Formula & Symmetry & Case & Method & Energy of cleavage [J m-2] \\
\hline
Hf2TiSe4Te2 & C2/m & sheet, 2 layers & r2SCAN+D3(BJ) & 0.37 \\